Calculated properties

monoclinic BeCdZnTe2Se (space group C2, no. 5)
functional: DFT (r2SCAN)
average Be-site bond length (4 nearest neighbors): 2.456 Å